Simulation summary

single Se atom on free-standing graphene, divacancy with 4 rim C → O substitutions (at its landing site) was studied in r2SCAN+rVV10, where its absolute height relative to the sheet midplane equals 2.13 angstrom, its q_Bader(Se) equals -0.08 e, its magnetic moment in the PAW sphere of Se equals 0.00 μB, its shortest distance between the guest Se and the C atoms of the sheet equals 2.06 angstrom, its maximal single-atom displacement in the host sheet equals 0.34 angstrom and its net spin magnetisation equals 0.00 μB.
single Zr atom on a pristine 2D InSe sheet, one monolayer thick and freestanding (at the lowest-energy site) was studied in r2SCAN+rVV10 (remark: a lower state that displaces an atom of the sheet isn't counted), where its d_⊥ from the sheet mid-plane equals 0.63 angstrom, its q_Bader(Zr) equals 1.52 e, its local magnetic moment on the Zr atom from Hirshfeld partitioning equals 0.00 μB, its M_tot equals 0.0 μB, its shortest Zr–Se interatomic distance equals 2.83 angstrom and its shortest Zr–In interatomic distance equals 2.83 angstrom.
Within r2SCAN+rVV10, one Hf atom on free-standing monolayer 1H-WSe2 with two neighbouring empty Se columns (at the transition state for passing through) is found to have a d_⊥ from the sheet mid-plane of 0.01 angstrom, a q_Bader(Hf) of 1.51 e, a local magnetic moment on the Hf atom from Hirshfeld partitioning of 0.01 μB, a M_tot of 0.0 μB, a shortest Hf–Se interatomic distance of 2.64 angstrom and a shortest Hf–W interatomic distance of 2.64 angstrom.
Pb adatom on free-standing 1H-MoTe2 monolayer with a Mo monovacancy (at the lowest-energy site) was studied in r2SCAN+rVV10, where its d_⊥ from the sheet mid-plane equals 0.00 angstrom, its q_Bader(Pb) equals 0.67 e, its local magnetic moment on the Pb atom from Hirshfeld partitioning equals 0.00 μB, its M_tot equals 2 μB and its shortest Pb–Te interatomic distance equals 2.98 angstrom.